Computed values

HISS predicts that zinc sulfide (ZnS) (#156) has a calculated largest energy gap near the Fermi level of 3.957 eV and a calculated energy gap between occupied and unoccupied states of 3.957 eV. In experiments on ZnS (β (cubic)), the band gap is 3.6 eV (direct).